DFT results

- reaction SiHCl3* → SiCl3* + H* on HfSi(210): non-spin-polarized r2SCAN+rVV10//rev-vdW-DF2 (remark: the same calculation in rev-vdW-DF2 missed its lab check; these minima needn't be the lowest) forward reaction barrier relative to the local minimum directly before the TS 0.017 eV, reverse barrier from the local minimum just after the transition state 0.341 eV